Simulation summary

compound; space group; theory; magnetic moment [μB/atom]
orthorhombic K₂PbPuCl₈ (potassium lead plutonium chloride); Pmmm; r²SCAN+rVV10; 0.33
monoclinic C₁₀H₁₀Cl₂CoN₂O₂; C2/c; r²SCAN+rVV10; 0.11